Within DFT (r2SCAN), ordered Mg2.5Zn0.5Au (space group Pbam) is found to have a computed bandgap energy of 0.0 eV.